DFT results

Formula; Space group; Method; Remark; LiAlSe2–NaAlSe2 mixing energy (I-42d endmembers as reference) [meV per atom]
ordered Na0.5Li0.5AlSe2; I-4; DFT-PBEsol; doubtful: the cell and its end members may not have kept one structure; 17.25